First-principles data

PBEsol gives zinc-blende GaP (F-43m) (+4.5% shear strain between [110] and [001]) a hole mass (harmonic mean over directions) of 0.218 m_e, an energy relative to the unstrained cell of 8.613 meV/atom and a shear stress of 3.049 GPa. When unstrained GaP (sphalerite, F-43m) is measured, the hole mass is 0.67 m_e. r2SCAN+D4 gives MgAg (R-3m) (-4.5% (0001) biaxial strain) a computed band gap of 0.00 eV. As measured, unstrained MgAg (Pm-3m) has a band gap of 0 eV (metallic, no gap).